## La₃Ni₄Ga₂ (C2/m), -1.6% biaxial strain in the (100) plane
PBEsol results
electronic DOS in a window of about ±0.2 eV centered on the Fermi energy: 0.810 states/eV per atom
strain energy: 2.997 meV per atom
direction-averaged in-plane stress σip (positive for tension): -1.403 GPa

## CaPdSi₃ (Cmmm)
HSE06 results
electronic DOS in a window of about ±0.2 eV centered on the Fermi energy: 0.248 states/eV per atom

## V5Pd2 (I4/mmm), on the lattice of Ta5Pd2
PBEsol results
electronic DOS in a window of about ±0.2 eV centered on the Fermi energy: 1.258 states/eV per atom

## Ti₂Ni₄ZnAl (P3̄m1), -3.6% uniaxial strain along [1-100]
PBEsol results
electronic DOS in a window of about ±0.2 eV centered on the Fermi energy: 0.762 states/eV per atom
strain energy: 9.976 meV per atom
applied uniaxial stress (σ > 0 for tension): -6.938 GPa

## Au₄Ge (I4/m)
BEEF-vdW results
electronic DOS in a window of about ±0.2 eV centered on the Fermi energy: 0.383 states/eV per atom

## CoNi₂In₃ (P3̄m1)
PBEsol results
electronic DOS in a window of about ±0.2 eV centered on the Fermi energy: 0.717 states/eV per atom
spin polarization near EF: -27.02 %
Hill shear modulus: 37.42 GPa
Hill Young's modulus EH: 103.0 GPa
stiffness matrix element C11: 220.5 GPa
stiffness matrix element C12: 106.6 GPa

## NbW₂Al₆ (C222)
LDA results
electronic DOS in a window of about ±0.2 eV centered on the Fermi energy: 0.775 states/eV per atom

## RhPt₂Cu₄Ni (I4/mmm)
r2SCAN+SOC results
electronic DOS in a window of about ±0.2 eV centered on the Fermi energy: 1.232 states/eV per atom

## Nb₆InGa (Pm3̄), +2.4% uniaxial strain along [111]
MS2 results
remark: doubtful: the cells may differ in a second way, such as a distortion that only some of them made, so their differences needn't come from the stated change
electronic DOS in a window of about ±0.2 eV centered on the Fermi energy: 1.302 states/eV per atom

## CaCuTe₂ (P4/mmm), on the lattice of CaAgTe2
WC results
electronic DOS in a window of about ±0.2 eV centered on the Fermi energy: 0.601 states/eV per atom
average electron speed at the Fermi level: 4.462 10⁵ m/s

## NbRuCo₂ (I4/mmm)
PBEsol results
electronic DOS in a window of about ±0.2 eV centered on the Fermi energy: 0.841 states/eV per atom
average electron speed at the Fermi level: 3.090 10⁵ m/s

## PdSnBiSb (Pm), on the lattice of NiSnBiSb
r2SCAN results
electronic DOS in a window of about ±0.2 eV centered on the Fermi energy: 0.433 states/eV per atom

## Ti₃CoS₆ (R3̄)
GFN1-xTB (tight binding) results
remark: doubtful: it relaxed to a cell whose proportions differ from the given one's by over 8%
electronic DOS in a window of about ±0.2 eV centered on the Fermi energy: 1.728 states/eV per atom

## InGaSb₂ (P4̄m2)
HSE06 results
electronic DOS in a window of about ±0.2 eV centered on the Fermi energy: 0.304 states/eV per atom
average electron speed at the Fermi level: 14.51 10⁵ m/s

## YRu₂Hg₃ (P6/mmm)
WC results
electronic DOS in a window of about ±0.2 eV centered on the Fermi energy: 1.089 states/eV per atom
spin polarization near EF: -1.59 %
max. atomic spin moment ms: 0.549 μ_B

## Ta₅Nb₄ (Fmmm), -2.25% uniaxial strain along [010]
r2SCAN+SOC results
electronic DOS in a window of about ±0.2 eV centered on the Fermi energy: 1.316 states/eV per atom

## Ir₇Cd (Fm3̄m)
PBEsol results
remark: doubtful
electronic DOS in a window of about ±0.2 eV centered on the Fermi energy: 0.794 states/eV per atom

## MnPd (P4/mmm)
PBEsol+SOC results
remark: not the ground state; doubtful: the k-mesh, or the interpolation on it, may be too coarse
electronic DOS in a window of about ±0.2 eV centered on the Fermi energy: 0.499 states/eV per atom

## Lu₄SeS₃ (Cmmm)
r2SCAN results
electronic DOS in a window of about ±0.2 eV centered on the Fermi energy: 0.337 states/eV per atom

## Rh₃Zn₂Sb (P3̄m1), -1.6% uniaxial strain along [11-20]
PBEsol results
electronic DOS in a window of about ±0.2 eV centered on the Fermi energy: 0.410 states/eV per atom

## V₅Mn₄Cu (P4/mmm), at 9 GPa
vdW-DF-cx results
electronic DOS in a window of about ±0.2 eV centered on the Fermi energy: 0.541 states/eV per atom

## Ti₂AuAl (I4/mmm), on the lattice of Hf2AuAl
r2SCAN results
electronic DOS in a window of about ±0.2 eV centered on the Fermi energy: 0.637 states/eV per atom
average electron speed at the Fermi level: 4.372 10⁵ m/s
spin polarization near EF: 24.65 %
max. atomic spin moment ms: 0.759 μ_B

## PtSi₄ (Ccce), at 2.5 GPa
SCAN results
electronic DOS in a window of about ±0.2 eV centered on the Fermi energy: 0.090 states/eV per atom

## Mn2N (Pnnm), +1% biaxial strain in the (001) plane
MS0 results
electronic DOS in a window of about ±0.2 eV centered on the Fermi energy: 0.452 states/eV per atom
spin polarization near EF: -1.46 %
max. atomic spin moment ms: 2.493 μ_B
strain energy: 1.388 meV per atom
direction-averaged in-plane stress σip (positive for tension): 4.189 GPa
expt.: unstrained Mn2N (orthorhombic, Pbcn): ordered moment = 1.6 μB (for Mn, 120 K)